Formula  Case  Functional  Transition-state interatomic distance of the S–As bond made in the reaction [angstrom]  Transition-state interatomic distance of the H–As bond made in the reaction [angstrom]  Transition-state interatomic distance of the S–H bond broken in the reaction [angstrom]  Lower limit of the transition-state imaginary frequency [1/cm]
GaAs (111)B (clean, 2x2 reconstruction)  reaction H2S(g) → SH* + H* (dissociative adsorption) at two atoms of one trimer (bare As and bare As), periodic surface cell, 1.66 nm²  r2SCAN+rVV10  2.62  1.55  2.23  469